Computed values

MgCdZnO3 [P3m1], +2% biaxial strain in the (11-20) plane
functional: r2SCAN
effective mass of electrons: 0.23 mₑ

O6 Pb2 Sn1 Ti1 [P4/mmm]
functional: SCAN
effective mass of electrons: 0.30 mₑ

BiSb3S3Te3, sheet
functional: PBE
effective mass of electrons: 0.13 mₑ

SnGe3Se4 [Pm], +2.25% shear strain between [010] and [001]
functional: LAK
effective mass of electrons: 0.24 mₑ

SnCSi2O8 [C2], -2.25% biaxial strain in the (001) plane, other dimensions held
functional: PBEsol
effective mass of electrons: 0.64 mₑ

Cl3 Cs1 Tl1 [Fm-3m], uniaxial strain ε = +2% along [111]
functional: PBE
effective mass of electrons: 0.30 mₑ

2H delafossite AgInO2, (0001)-plane biaxial strain: -3%
functional: r2SCAN
remark: doubtful: the differences between the cells may be largely numerical noise or rounding
effective mass of electrons: 0.30 mₑ

ordered Mg0.5Hg0.5Se [Pm]
functional: LDA
effective mass of electrons: 0.07 mₑ

ordered Mg0.25Cd0.5Zn0.25O [Pm], (100)-plane biaxial strain: +1.6%
functional: revTPSS
effective mass of electrons: 0.14 mₑ

GeBi2Sb2Te7 [P3m1], +2% biaxial strain in the (0001) plane, other dimensions held
functional: rev-vdW-DF2
remark: doubtful: the gap is so narrow that the bands may be inverted
effective mass of electrons: 0.12 mₑ

Ba1 Mg1 O6 Sr1 Te1 [F-43m]
functional: PBE+D3(BJ)
effective mass of electrons: 0.32 mₑ

ordered PtS0.5Se1.5, 2D slab
functional: r2SCAN
remark: doubtful
effective mass of electrons: 0.39 mₑ

C2 K2 Pd1 [P-3m1], (10-10)-plane biaxial strain: -0.75%
functional: WC
remark: doubtful
effective mass of electrons: 0.35 mₑ

Hf1 La1 Li1 O6 Ti1 [F-43m], under 10 GPa
functional: LDA
effective mass of electrons: 0.58 mₑ

Mg7 Se2 Te5 [R3m]
functional: PBE
effective mass of electrons: 0.21 mₑ

Ga1 Se1 Te1 Tl1 [Fmmm], +2% strain along [100], no Poisson relaxation
functional: PBE
effective mass of electrons: 0.47 mₑ